We ran harmonic transition-state theory on r2SCAN+rVV10//rev-vdW-DF2 on the reaction CH3CH* + O* → CH3C* + OH* on the Co(0001) surface (remark: the same calculation in rev-vdW-DF2 missed its lab check on barriers; its magnetic state may differ from rev-vdW-DF2's) and found that its log10 of the site-normalized forward rate constant in s⁻¹ at unit coverages, 200 °C is 2.5, its log10 of the site-normalized forward rate constant in s⁻¹ at unit coverages, 300 °C is 4.5, its log10 of the site-normalized forward rate constant in s⁻¹ at unit coverages, 400 °C is 5.8 and its log10 kb (s⁻¹ per site, unit coverages) at 300 °C is 0.9. When CsCl-type ScRu is calculated with DFT-PBEsol, the lattice parameter along the a axis is 3.167 Å. In experiments on it, a = 3.203 Å (CsCl type). We ran LAK on r2SCAN geometries on an O atom (neighbours In at 2.11 Å (which has 5 O), In at 2.14 Å (4 O), In at 2.18 Å (6 O); 3.23 Å from the defect) at an O vacancy (charge +1; the missing O was bonded to 4 In; nearest metals In at 1.9 Å, In at 2.1 Å, In at 2.3 Å, In at 2.8 Å and Zn at 3.8 Å) in a-In–Ga–Zn–O with cation ratio In:Ga:Zn = 3:1:1 (remark: not checked against measurements; a learned potential made the glass; the structure isn't a minimum in HSE06; this form is never the stable one in HSE06) and found that its ¹⁷O isotropic hfcc is -59.1 MHz, its smallest-magnitude principal value of the ¹⁷O hyperfine tensor is -44.4 MHz, its ¹⁷O HFC tensor principal value of intermediate magnitude is -44.8 MHz and its largest-magnitude ¹⁷O A-tensor principal component is -88.2 MHz. We ran rev-vdW-DF2 on r2SCAN+rVV10 geometries on the reaction Si-O + H2S → Si-SH + H-O of one molecule with one Si-O bond in amorphous-phase SiO2 (one representative site, d(Si–O) = 1.62 Å, ∠Si–O–Si = 128°, attacked Si bound to 4 O, leaving O to 2 Si) (remark: barely checked against measurements; a learned potential made the glass; probably about 0.2 eV too low, to judge by coupled cluster on molecules) and found that its ΔE‡ (relative to the separated gas molecule and glass) is 1.84 eV and its reaction barrier measured from the molecule's most stable state beside the bond is 1.26 eV.